First-principles data

compound; symmetry; case; theory; remark; result
monoclinic HfO2; P21/c; Sn on Hf's site next to a vacancy of O, charge +1, spin 1/2, on the O site with 3 Hf at a mean 2.08 Å, about C1 symmetry, nucleus: O with 3 Hf at 2.06 to 2.09 Å, 3.54 Å from the atom with the most spin; r²SCAN on HSE06 geometries; "this charge is never the stable one; in a test radical the isotropic part was over 25% off the all-electron value"; "¹⁷O A_iso -8.88 MHz; ¹⁷O anisotropic hfi parameter (A∥ − a)/2 -2.57 MHz"
monoclinic ZrO2; P2_1/c, No. 14; Al(Zr) center, charge 0, spin 1/2, about C1 symmetry, nucleus: O with 1 Al at 1.86 Å and 2 Zr at 2.04 to 2.16 Å, 2.68 Å from the atom with the most spin; r²SCAN on HSE06 geometries; "a lower, rearranged state exists; in a test radical the isotropic part was over 25% off the all-electron value"; "¹⁷O A_iso -9.02 MHz; ¹⁷O anisotropic hfi parameter (A∥ − a)/2 -8.23 MHz"
alpha-Al2O3; R-3c, No. 167; C(Al) center, charge +3, spin 1, about C1 symmetry, nucleus: O with 4 Al at 1.88 to 2.05 Å, 2.41 Å from the atom with the most spin; HSE06 hybrid DFT; -; "¹⁷O A_iso -15.0 MHz; ¹⁷O anisotropic hfi parameter (A∥ − a)/2 -17.1 MHz; nuclear quadrupole coupling constant of ¹⁷O -1.67 MHz; EFG asymmetry parameter η 0.67; Voronoi atomic spin population ρ 0.199 electrons; s-orbital spin population in the atom's PAW sphere 0.005 electrons"
α-quartz SiO2; P3221; C on O's site next to Ge on Si's site, charge 0, spin 1, about C1 symmetry, nucleus: O with 2 Si at 1.61 Å, 3.22 Å from the atom with the most spin; r²SCAN on HSE06 geometries; in a test radical the isotropic part was over 25% off the all-electron value; "¹⁷O A_iso -3.91 MHz; ¹⁷O anisotropic hfi parameter (A∥ − a)/2 -1.08 MHz"
c-In2O3; -; Sc(In) center, charge +1, spin 1/2, on the In site with 6 O at a mean 2.19 Å, about C1 symmetry, nucleus: O with 4 In at 2.12 to 2.30 Å, 2.74 Å from the atom with the most spin; PBEsol on HSE06 geometries; -; "¹⁷O A_iso -5.20 MHz; ¹⁷O anisotropic hfi parameter (A∥ − a)/2 -19.2 MHz; nuclear quadrupole coupling constant of ¹⁷O -1.24 MHz; Voronoi atomic spin population ρ 0.121 electrons"
beta-Ga2O3; C2/m, No. 12; N(i) center, charge +1, spin 1, about Cs symmetry, nucleus: O with 4 Ga at 1.89 to 2.10 Å, 2.81 Å from the atom with the most spin, mean of 2 alike; r²SCAN on HSE06 geometries; in a test radical the isotropic part was over 25% off the all-electron value; "¹⁷O A_iso -5.83 MHz; ¹⁷O anisotropic hfi parameter (A∥ − a)/2 -2.54 MHz"
wurtzite ZnO; P6_3mc, No. 186; Vac(Zn)-In(Zn) pair, charge 0, spin 1/2, about C1 symmetry, nucleus: O with 4 Zn at 1.96 to 1.99 Å, 3.01 Å from the atom with the most spin; HSE06 hybrid DFT; -; "¹⁷O A_iso -4.21 MHz; ¹⁷O anisotropic hfi parameter (A∥ − a)/2 -5.67 MHz; nuclear quadrupole coupling constant of ¹⁷O -0.55 MHz; EFG asymmetry parameter η 0.54; Voronoi atomic spin population ρ 0.030 electrons; s-orbital spin population in the atom's PAW sphere 0.001 electrons"
anatase TiO2; -; Vac(Ti) center, charge 0, spin 1, about C1 symmetry, nucleus: O with 3 Ti at 1.94 to 1.97 Å, 2.86 Å from the atom with the most spin; r²SCAN on HSE06 geometries; "the state is in doubt; in a test radical the isotropic part was over 25% off the all-electron value"; "¹⁷O A_iso -2.02 MHz; ¹⁷O anisotropic hfi parameter (A∥ − a)/2 -1.29 MHz"